Calculated properties

self-trapped holes (a peroxide at charge +2) in amorphous InGaZnO4 of low density (4.75 g/cm³), on atoms within a few Å of an O site at the top of the valence band, originally bonded to Zn at 2.00 Å, Zn at 2.07 Å, Zn at 2.18 Å, In at 2.20 Å / DD-PBE0 (remark: a learned potential made the glass; not checked against measurements, and a related check on crystals missed; one site in one model) / (+2/0) level's depth below the conduction band minimum: 2.70 eV / (+2/0) level relative to the valence band maximum: 1.44 eV
low-density amorphous SiO2, one CO molecule, static structure, most stable location in one simulation box, center-to-nearest-atom distance in undisturbed glass: 3.05 Å, shortest contact: C···O 2.93 Å / r2SCAN+rVV10 (remark: the glass is a bond-switching model) / highest harmonic eigenfrequency of the guest with the glass immobilised: 2180 cm^-1 / 2nd highest harmonic frequency of the guest (host atoms fixed): 180 cm^-1 / 3rd highest harmonic eigenfrequency of the guest with the glass immobilised: 90 cm^-1 / harmonic vibrational frequency of the guest's 4th highest mode with the glass atoms frozen: 80 cm^-1 / harmonic vibrational frequency of the guest's 5th highest mode with the glass atoms frozen: 70 cm^-1 / harmonic vibrational frequency of the guest's 6th highest mode with the glass atoms frozen: 40 cm^-1